1. Pb3C2O6F2 [No. 12]: r²SCAN+rVV10 volume per atom 13.7 A^3/atom
2. ZrLa2O2N2 [No. 139]: DFT (r2SCAN) volume per atom 15.8 A^3/atom
3. MgPdO4H2 [No. 6]: HSE06+D3 volume per atom 8.1 A^3/atom
4. ScLuF6 [No. 225]: hybrid DFT (HSE06) volume per atom 18.0 A^3/atom